Simulation summary

When an N vacancy near the interface of SiO2 on the polar faces of GaN (3.2 Å into the GaN from interface 2, the N face, (000-1), of GaN against SiO2, at a site bonded to 4 Ga) is calculated with HISS (remark: one site in one model; shallow levels aren't counted), the stable charge state at the VBM of GaN is 3 e and the lowest-energy charge state with the Fermi level at the GaN CBM is -1 e.